orthorhombic intermetallic Ba2Mg4GaSn3 in C222, orthorhombic / r²SCAN+SOC / density of states within about 0.4 eV of the Fermi level 0.328 states/eV per atom